bare Ru(0001), reaction MoCp2H2 → C10H11Mo* + H* (by C-H scission; MoCp2H2 = bis(cyclopentadienyl)dihydridomolybdenum), 1.01 nm² cell, gas at 10 Pa
functional: transition-state theory on optB88-vdW//r2SCAN+rVV10
remark: r2SCAN+rVV10 missed its lab check on sticking probabilities; crowded by its periodic images
log10 of the backward rate constant (s⁻¹) at 250 °C: 7.9
log10 of the reaction probability at 250 °C: 0.0

amorphous HfO2 film surface with an areal OH density of 6.7/nm², reaction [C2H3O2]* + HfCp2Cl2 → Cl* + [C2H3O2]Hf(C5H5)2Cl* (HfCp2Cl2 = dichlorobis(cyclopentadienyl)hafnium) at a full inhibitor layer of acetic acid (bound by AcOH + OH* → C2H3O2* + H2O; 6.7 per nm²), in-plane cell area 1.19 nm², pressure of the gas 10 Pa
functional: transition-state theory on r2SCAN+rVV10
remark: not checked against measurements; a higher saddle may lie on the way; an unconfirmed saddle; in the adsorbed product the ligand only bridges to the surface; one patch of a glass that a learned potential made; with estimated vibrations
log10 of the backward rate constant (s⁻¹) at 250 °C: 10.6

bare tungsten(110), reaction Hf(MeCp)2Me2 → HfC13H15* + H* + H* + CH3* (in which further bonds part too; Hf(MeCp)2Me2 = dimethylbis(methylcyclopentadienyl)hafnium), in-plane cell area 1.13 nm², pressure of the gas 10 Pa
functional: transition-state theory on r2SCAN+rVV10
remark: this method missed its lab check on sticking probabilities; a higher saddle may lie on the way; crowded by its periodic images; other bonds change too; with estimated vibrations
log10 of the backward rate constant (s⁻¹) at 250 °C: -13.5
log10 of the reaction probability at 250 °C: 0.0

bare TiN(100), reaction [C2H3O2]* + WF6 → F* + [C2H3O2]WF5* at a full inhibitor layer of acetic acid (bound by AcOH → C2H3O2* + ½ H2; 5.6 per nm²), less one molecule per cell,, 1.78 nm² cell, gas at 10 Pa
functional: transition-state theory on optB88-vdW//r2SCAN+rVV10
remark: not checked against measurements; from a constrained structure, not a true saddle; other bonds change too; with estimated vibrations
log10 of the backward rate constant (s⁻¹) at 400 °C: 9.2

a-Si3N4 surface bearing 4.3 NH2 groups and 4.3 NH groups per nm², reaction NMe3 → C3H9N* (in which the surface's N-Si bond parts; NMe3 = trimethylamine), in-plane cell area 1.16 nm², pressure of the gas 10 Pa
functional: transition-state theory on HSE06-D3(BJ)//r2SCAN+rVV10
remark: r2SCAN+rVV10 missed its lab check on sticking probabilities; its edge-sharing tetrahedra may be unusually reactive; one patch of a glass that a learned potential made; other bonds change too; the slab has a lower form
log10 of the backward rate constant (s⁻¹) at 250 °C: 2.9

clean (001) surface of C54-TiSi2, reaction aniline → NHPh* + H* (by N-H scission, with further changes of bonds), in-plane cell area 1.57 nm², pressure of the gas 10 Pa
functional: transition-state theory on optB88-vdW//r2SCAN+rVV10
remark: r2SCAN+rVV10 missed its lab check on sticking probabilities; other bonds change too; the slab has a lower form
log10 of the backward rate constant (s⁻¹) at 250 °C: 3.6
log10 of the reaction probability at 250 °C: 0.0

amorphous Ta2O5 film surface with an areal OH density of 4.7/nm², reaction O-H* + MoOCl4 → O-MoOCl3* + HCl, in-plane cell area 1.27 nm², pressure of the gas 10 Pa
functional: transition-state theory on r2SCAN+rVV10
remark: this method missed its lab check on sticking probabilities; a lower path may exist; a proton moves first, over the path's highest saddle; one patch of a glass that a learned potential made; other bonds change too; the slab has a lower form
log10 of the backward rate constant (s⁻¹) at 250 °C: 7.3
log10 of the reaction probability at 250 °C: 0.0

bare copper(111), reaction C4H10N* + H2O → BuNH2 + OH* at a full inhibitor layer of butylamine (bound by BuNH2 → C4H10N* + ½ H2; 6.1 per nm²), in-plane cell area 1.48 nm², pressure of the gas 10 Pa
functional: transition-state theory on rev-vdW-DF2//r2SCAN+rVV10
remark: r2SCAN+rVV10 missed its lab check on layers' densities and losses; an unconfirmed saddle; with estimated vibrations
log10 of the backward rate constant (s⁻¹) at 250 °C: 9.3
log10 of the reaction probability at 250 °C: -6.3

methylated amorphous SiO2 (a model of SiOCH), with 2.8 Si-CH3 and 1.4 OH per nm², reaction Ru(dmbd)(CO)3 → Ru(dmbd)(CO)2* + CO (Ru(dmbd)(CO)3 = tricarbonyl(2,3-dimethylbutadiene)ruthenium) at a full inhibitor layer of (dimethylamino)trimethylsilane (bound by SiMe3(NMe2) + H* → SiC3H9* + C2H7N; 0.7 per nm²), 1.45 nm² cell, gas at 10 Pa
functional: transition-state theory on HSE06-D3(BJ)//r2SCAN+rVV10
remark: not checked against measurements; a product has no bond to the surface, and might desorb; from a constrained structure, not a true saddle; one patch of a glass that a learned potential made; the slab may have a lower form; with estimated vibrations
log10 of the backward rate constant (s⁻¹) at 250 °C: 9.2

amorphous Al2O3 film surface with an areal OH density of 7.2/nm², reaction O-H* + SiH3(nBu) → O-SiH2(nBu)* + H2 (SiH3(nBu) = butylsilane), in-plane cell area 1.11 nm², pressure of the gas 10 Pa
functional: transition-state theory on rev-vdW-DF2//r2SCAN+rVV10
remark: this method missed its lab check on sticking probabilities; a higher saddle may lie on the way; one patch of a glass that a learned potential made; the slab has a lower form
log10 of the backward rate constant (s⁻¹) at 250 °C: -2.2
log10 of the reaction probability at 250 °C: -8.8

bare platinum(111), reaction Mo(C6H6)2 → C12H11Mo* + H* (by C-H scission), in-plane cell area 1.07 nm², pressure of the gas 10 Pa
functional: transition-state theory on optB88-vdW//r2SCAN+rVV10
remark: r2SCAN+rVV10 missed its lab check on sticking probabilities; crowded by its periodic images; its electronic state is in doubt
log10 of the backward rate constant (s⁻¹) at 250 °C: 4.1
log10 of the reaction probability at 250 °C: 0.0

bare Mo(110), reaction Mo(NtBu)2(NMe2)2 → Mo(NtBu)2(NMe2)* + NMe2* (Mo(NtBu)2(NMe2)2 = bis(tert-butylimido)bis(dimethylamido)molybdenum) at a full inhibitor layer of acetylacetone (enol) (bound by Hacac → C5H7O2* + ½ H2; 3.3 per nm²), less one molecule per cell,, 1.54 nm² cell, gas at 10 Pa
functional: transition-state theory on r2SCAN+rVV10
remark: not checked against measurements; a product has no bond to the surface, and might desorb; with estimated vibrations
log10 of the backward rate constant (s⁻¹) at 250 °C: -0.6

hydroxylated monoclinic ZrO2(-111) with 4.5 bridging OH nm⁻², reaction Zr(NMe2)4 → Zr(NMe2)3* + NMe2* (Zr(NMe2)4 = tetrakis(dimethylamido)zirconium) at a full inhibitor layer of (dimethylamino)trimethylsilane (bound by SiMe3(NMe2) + H* → SiC3H9* + C2H7N; 3.0 per nm²), in-plane cell area 1.33 nm², pressure of the gas 10 Pa
functional: transition-state theory on ωB97M-V//r2SCAN+rVV10
remark: not checked against measurements; a higher saddle may lie on the way; from a constrained structure, not a true saddle; other bonds change too; with estimated vibrations
log10 of the backward rate constant (s⁻¹) at 250 °C: -4.0